{"formula": "BiSi2O4", "sg": "R32", "xc": "r2SCAN+rVV10", "volume [Å³/atom]": 18.5}
{"formula": "MgSr3GeP4", "sg": "P21/c", "xc": "DFT (r2SCAN)", "theoretical band gap [eV]": 0.95}
{"formula": "Co4RhPt3", "sg": "R-3m", "xc": "DFT (r2SCAN)", "net magnetic moment [μB/atom]": 1.18}
{"formula": "Mo2TaC2", "sg": "P21/c", "xc": "DFT (r2SCAN)", "volume [Å³/atom]": 11.9}
{"formula": "AlScCa3Sb4", "sg": "C2", "xc": "DFT (r2SCAN)", "formation energy [eV/atom]": -0.96}
{"formula": "ZnIr4Fe2Sc", "sg": "P4/mmm", "xc": "DFT (r2SCAN)", "density [g/cm³]": 14.44, "energy above competing phases [meV/atom]": 44, "cohesive energy [eV/atom]": 5.83, "states at Fermi level [per eV per atom]": 0.19}
{"formula": "SnTi2(0001)", "sg": "P63/mmc", "xc": "DFT (r2SCAN)", "work function [eV]": 3.51}
{"formula": "Pt3CTe", "sg": "P21", "xc": "r2SCAN+rVV10", "net magnetic moment [μB/atom]": 0.00}